Calculated properties

Na2MgSn [P6_3/mmc] (-1% uniaxial strain along [0001]) was studied in MACE-MPA-0+D3(BJ) (machine-learned potential), where its lowest optical phonon at the zone centre (negative if imaginary) equals 54.05 cm⁻¹.
TiVCN [P4/mmm] (on the lattice of TiNbCN) was studied in r2SCAN, where its lowest optical phonon at the zone centre (negative if imaginary) equals 189.7 cm⁻¹.
Within CHGNet 0.3.0 (machine-learned potential), Sr3CoIrO6 [R-3c] is found to have a lowest optical phonon at the zone centre (negative if imaginary) of 78.68 cm⁻¹.
Within MACE-MPA-0 (machine-learned potential), Ga7AlAs6Sb2 [Pm] is found to have a lowest optical phonon at the zone centre (negative if imaginary) of 48.99 cm⁻¹.
Within AM05, hafnium germanate [I-4m2] is found to have a lowest optical phonon at the zone centre (negative if imaginary) of 145.7 cm⁻¹, a mean electronic relative permittivity of 4.200, a long-wavelength refractive index (mean over directions) of 2.049 and a birefringence (extraordinary less ordinary index) of 0.012.
Within PBE+D3(BJ), TiSiS4 [P-4m2] is found to have a lowest optical phonon at the zone centre (negative if imaginary) of 42.58 cm⁻¹.
Cd2HgS2Se [P3m1] was studied in PBE, where its lowest optical phonon at the zone centre (negative if imaginary) equals 23.52 cm⁻¹.
ZrSiO4 [F-43m] was studied in PBE, where its lowest optical phonon at the zone centre (negative if imaginary) equals 47.12 cm⁻¹, its mean electronic relative permittivity equals 2.311, its long-wavelength refractive index (mean over directions) equals 1.520 and its birefringence (extraordinary less ordinary index) equals 0.000. Experimentally, ZrSiO4 (phase not stated) has an electronic permittivity of 3.8 (from refractive index squared) and a refractive index of 1.94 (average index). Experimentally, ZrSiO4 (zircon, I41/amd) has a size of the birefringence of 0.059 (at 589 nm).
Within LDA, SiPN3 [Amm2] is found to have a lowest optical phonon at the zone centre (negative if imaginary) of -79.98 cm⁻¹.
SbBP2 [P3m1] was studied in PET-MAD-S 1.6 (machine-learned potential), where its lowest optical phonon at the zone centre (negative if imaginary) equals 144.6 cm⁻¹.
Within PBEsol, ordered Sc0.5In0.25Al0.25N [R-3m] (-2% uniaxial strain along [0001]) is found to have a lowest optical phonon at the zone centre (negative if imaginary) of 126.0 cm⁻¹, a mean electronic relative permittivity of 8.482, a long-wavelength refractive index (mean over directions) of 2.912 and a birefringence (extraordinary less ordinary index) of -0.073.
Na2HgO2 [I4/mmm] (+1.2% shear strain between [100] and [001]) was studied in PBE, where its lowest optical phonon at the zone centre (negative if imaginary) equals 106.2 cm⁻¹.
Within PBEsol, cubic perovskite cesium cadmium fluoride [Pm-3m] is found to have a lowest optical phonon at the zone centre (negative if imaginary) of 77.25 cm⁻¹.
Within PET-OMAD-S (machine-learned potential), platinum monobismuthide [P6_3/mmc] (on the lattice of PtSb) is found to have a lowest optical phonon at the zone centre (negative if imaginary) of 87.51 cm⁻¹.
WC-type molybdenum monocarbide (at 6 GPa) was studied in PBE, where its lowest optical phonon at the zone centre (negative if imaginary) equals 538.2 cm⁻¹.
CaCdGeP2 [P6_3mc] (+2% uniaxial strain along [11-20], other dimensions held) was studied in PBEsol, where its lowest optical phonon at the zone centre (negative if imaginary) equals 33.51 cm⁻¹.
NiPtCu [P3m1] was studied in PET-OMat-S (machine-learned potential), where its lowest optical phonon at the zone centre (negative if imaginary) equals 86.27 cm⁻¹.
InAlSb2 [R3m] was studied in PET-OMat-S (machine-learned potential), where its lowest optical phonon at the zone centre (negative if imaginary) equals 35.91 cm⁻¹.
HfTaNbN3 [Imm2] was studied in PET-OMat-S (machine-learned potential), where its lowest optical phonon at the zone centre (negative if imaginary) equals -87.51 cm⁻¹.
Cu3CoSb2 [P4mm] was studied in MACE-MPA-0 (machine-learned potential), where its lowest optical phonon at the zone centre (negative if imaginary) equals 77.10 cm⁻¹.
Within PBE, Ru2Cu [Fm-3m] is found to have a lowest optical phonon at the zone centre (negative if imaginary) of 101.7 cm⁻¹.
Sr3HfSnO7 [I4mm] was studied in SevenNet-l3i5 (machine-learned potential), where its lowest optical phonon at the zone centre (negative if imaginary) equals 47.60 cm⁻¹.
tungsten phosphide [P-6m2] (on the lattice of NbP) was studied in PW91, where its lowest optical phonon at the zone centre (negative if imaginary) equals 309.7 cm⁻¹.
Within PBEsol, alpha-titanium [P6_3/mmc] (+1.8% shear strain between [0001] and [1-100]) is found to have a lowest optical phonon at the zone centre (negative if imaginary) of 127.6 cm⁻¹.
Within LDA, In2SiS [R3m] is found to have a lowest optical phonon at the zone centre (negative if imaginary) of 41.58 cm⁻¹.
KNO3 [R3m] (+2% uniaxial strain along [1-100]) was studied in PBE, where its lowest optical phonon at the zone centre (negative if imaginary) equals 67.75 cm⁻¹, its mean electronic relative permittivity equals 2.129 and its long-wavelength refractive index (mean over directions) equals 1.459. In the lab, unstrained KNO3 (Pnma) shows a refractive index of 1.335 (at 589 nm, lower of two listed indices).
Within PBE, Tl2LiBiCl6 [P4/mmm] (on the lattice of Cs2LiBiCl6) is found to have a lowest optical phonon at the zone centre (negative if imaginary) of -70.49 cm⁻¹.
InGa5P6 [Cm] (-1.5% biaxial strain in the (001) plane) was studied in PBE, where its lowest optical phonon at the zone centre (negative if imaginary) equals 55.61 cm⁻¹.
Within PET-OMAD-S (machine-learned potential), MoCu [P4/mmm] is found to have a lowest optical phonon at the zone centre (negative if imaginary) of 153.8 cm⁻¹.
Within SevenNet-l3i5 (machine-learned potential), SbB2N3 [Cmc21] is found to have a lowest optical phonon at the zone centre (negative if imaginary) of 26.52 cm⁻¹.
Within rigid-ion Morse (force field), Ruddlesden-Popper strontium orthostannate [I4/mmm] (+2.4% biaxial strain in the (100) plane, other dimensions held) is found to have a lowest optical phonon at the zone centre (negative if imaginary) of 78.44 cm⁻¹.
KNbS3 [R3m] was studied in PBE, where its lowest optical phonon at the zone centre (negative if imaginary) equals 86.23 cm⁻¹.